Simulation summary

As5In6Sb (space group C2), Pb_{In} center (next to 4 As), 1 in 24 by optB88-vdW (remark: doubtful: it includes the strain energy of another functional's geometry) → substitution energy 0.91 eV
CuScSe4Zr (space group Imma), Sr_{Sc} center, 1 in 4 by HSE06 → substitution energy 1.88 eV
As3In6P2Sb (space group P3m1), N_{P} center (site 1 of 2), 1 in 6 by HSE06 (remark: doubtful: it includes the strain energy of another functional's geometry) → substitution energy 1.95 eV
CNb2Se2, N_{C} center in a sheet, 1 in 9 by PBEsol → substitution energy -1.06 eV